Compound & Space group & System & Functional & Result \\
\hline
W$_4$Ru$_3$ & R3m & - & MACE-MPA-0 (machine-learned potential) & C$_{44}$ 53.86 GPa; ν (Hill average) 0.407; polycrystalline P-wave velocity 4.617 km/s; transverse sound velocity v$_t$ of the polycrystalline aggregate 1.830 km/s; Debye temperature Θ$_D$ from the average sound velocity 249.8 K \\
Ta$_2$NbCo$_6$Ga$_3$ & Immm & - & DFT-PBEsol & mixing enthalpy with respect to Fm-3m TaCo$_2$Ga and Fm-3m NbCo$_2$Ga -0.396 meV/atom; ν (Hill average) 0.316; polycrystalline P-wave velocity 5.587 km/s; transverse sound velocity v$_t$ of the polycrystalline aggregate 2.897 km/s; Debye temperature Θ$_D$ from the average sound velocity 413.7 K \\
YSc$_2$GaN$_4$ & Pmm2 & keeping the YIn$_2$GaN$_4$ lattice & DFT-HSE06 & calculated bandgap energy 3.50 eV \\
Zn$_3$S$_2$Te & I-4m2 & - & DFT-PBEsol & shear modulus (VRH average) 29.46 GPa; VRH Young's modulus 77.19 GPa; C$_{11}$ 118.3 GPa; C$_{12}$ 32.63 GPa; C$_{13}$ 54.88 GPa \\
CsKH$_2$S$_2$ & Pm & under biaxial strain of -1% in the (100) plane & DFT-PBEsol & lowest optical-branch frequency at the BZ center (negative for an imaginary mode) 14.75 1/cm; average high-frequency dielectric constant 2.984; long-wavelength index of refraction (isotropic average) 1.728 \\
CaMgGe & F-43m & - & DFT-r2SCAN & effective mass of electrons 0.36 m_e \\
Ba$_3$Mg$_2$Zn & P4/mmm & - & DFT-HSE06 & formation energy per atom -0.09 eV atom⁻¹ \\
hexagonal close-packed Ir & - & - & OFR2 & mean density of states in a window of roughly ±0.4 eV centred on E$_F$ 1.212 states/eV per atom \\